First-principles data

1. ordered Zr0.5Ti0.5N in P4mm, phosphorus dopant on a nitrogen site (P_N) (site 3 of 6), 1/24 substitution: v2-sregTM DOS near EF (about ±0.4 eV) 0.411 states/eV per atom